DFT results

Within DFT (PBEsol), BaCrS2 [P4/nmm] ((001) biaxial strain, ε = +3%) is found to have a cell volume per atom of 24.1 Å^3/atom.
Mn8FeCoZn2 [I4/mmm] was studied in mBEEF (remark: not the ground state; doubtful), where its computed bandgap energy equals 0.00 eV.
Ti2VCN2 [I4mm] (at 8 GPa) was studied in HSE06 hybrid DFT, where its cell volume per atom equals 9.0 Å^3/atom.
BaSrRhH5 [Imm2] (-2.4% uniaxial strain parallel to [100]) was studied in MS2 (remark: doubtful), where its hole eff. mass (directional harmonic avg.) equals 2.050 m_0.
Within WC, double perovskite Ca2LaTaO6 (remark: doubtful: it includes the strain energy of another functional's geometry) is found to have an E_f of -3.37 eV per atom.
MoNi5 [P-62m] was studied in r2SCAN meta-GGA, where its E_f equals 0.00 eV per atom.
Na3Ba3Sb2Bi [P-62m] (under +1.2% shear between [11-20] and [0001]) was studied in DFT (PBEsol), where its electron effective mass m* equals 0.17 m_0.
In2Al3As3Sb2 [Imm2] ((001) biaxial strain, ε = +0.5%) was studied in PET-OMat-S (machine-learned potential), where its strain energy Es equals 0.322 meV/atom and its average in-plane stress (tensile positive) equals 0.362 GPa.
W5Mo [C2/m] (+3.6% biaxial strain in the (100) plane, other dimensions held) was studied in r2SCAN meta-GGA, where its average nearest-neighbor distance ⟨dNN⟩ equals 2.811 angstrom, its minimum first-shell coordination distance d_min of Mo equals 2.811 angstrom and its longest Mo bond length in the first coordination shell equals 2.813 angstrom.
Within DFT-LDA, CGe2Si5 [Pmm2] is found to have a DOS near EF (about ±0.2 eV) of 0.076 states/eV per atom.
Within HSE06 hybrid DFT, BaCaNH [P63mc] (-1.2% uniaxial strain parallel to [0001]) is found to have a computed Eg (direct) of 2.833 eV, a hole eff. mass (directional harmonic avg.) of 1.781 m_0, a strain energy Es of 0.713 meV/atom and an axial stress under uniaxial loading (tensile positive) of -0.861 GPa.
Within HSE12s, Ag4Cu3 [I4/mmm] is found to have a cell volume per atom of 15.5 Å^3/atom.
Within DFT-LDA, InGa5P2Bi4 [P3m1] (remark: doubtful: it includes the strain energy of another functional's geometry) is found to have an E_f of 0.03 eV per atom.
Within SCAN, V6C3N [R3] is found to have a DOS near EF (about ±0.2 eV) of 0.629 states/eV per atom.
Within r2SCAN+D3(BJ), TiSn2Te6 [R-3] (R3 order with 33% unlike pairs) is found to have a DOS near EF (about ±0.4 eV) of 0.459 states/eV per atom and an energy measured from that of the R-3 ordering with an unlike-pair fraction of 67% of -11.95 meV/atom.
PtCo3Al [Imm2] (on the lattice of PtCu3Al) was studied in r2SCAN meta-GGA, where its magnetization M equals 1.08 μB/atom.